DFT results

Task: estimate the DFT (PBE) result for InGaO3 in R-3.
Answer: hole mass (harmonic mean over directions) 1.737 m_e

Q: What does DFT (PBEsol) give for Pb3Sn2Se2Te3 in I4mm (uniaxial strain ε = -1.5% along [110]) (remark: doubtful: the gap is so narrow that the bands may be inverted)?
A: The mean electron effective mass is 0.16 electron masses.

Task: estimate the DFT-LDA result for InB3N2As2 in Pmm2 (remark: doubtful: it includes the strain energy of another functional's geometry).
Answer: formation energy 0.32 eV per atom

Task: estimate the DFT (PBE) result for GeHf3C3Sn in R3m (remark: doubtful: it includes the strain energy of another functional's geometry).
Answer: formation energy 0.08 eV per atom

Task: estimate the r2SCAN+D3(BJ) result for ordered WS0.75Se1.25 in P3m1 (ε_biax = +2% in the (0001) plane).
Answer: volume 20.2 Å³ per atom

Q: What does WC give for HfMoCo2Si2 in Pmc21?
A: The density of states within about 0.4 eV of the Fermi level is 0.588 states/eV per atom.

Task: estimate the r2SCAN meta-GGA result for Ag2Ni2Si2O7 in Ama2.
Answer: largest spin moment on one atom 1.700 μB

Q: What does PBE+D3(BJ) give for GaNbS2Se2 in P2/m?
A: The mean distance from the Nb site to its 6 nearest neighbours is 2.504 Å.

Task: estimate the PET-MAD-S 1.6 (machine-learned potential) result for Ga2AlSbAs2 in I-4m2.
Answer: formation energy -0.41 eV per atom

Q: What does DFT (PBE) give for HfSnO4 in P-4m2?
A: The volume is 11.7 Å³ per atom.

Q: What does DFT (PBE) give for Bi2RuFeO6 in R3 (ε_biax = -1.5% in the (0001) plane)?
A: The calculated band gap is 0.00 eV.

Q: What does r2SCAN meta-GGA give for ZrTa2C3 in P2/m?
A: The volume is 11.7 Å³ per atom.

Q: What does DFT (PBEsol) give for ordered Sn0.75Ge0.25O2 in Pmmm?
A: The volume is 11.5 Å³ per atom.

Q: What does PBE+D3(BJ) give for B4N3P in Pmm2 (remark: doubtful)?
A: The hole mass (harmonic mean over directions) is 0.445 m_e.

Q: What does revTPSS give for Ba2PbTiO6 in Pmm2 (uniaxial strain ε = -2.4% along [100])?
A: The mean electron effective mass is 0.27 electron masses.

Q: What does revPBE give for a sheet of SnSiSSe3 (on the lattice of SnGeSSe3) (remark: doubtful)?
A: The ionization potential is 5.96 eV.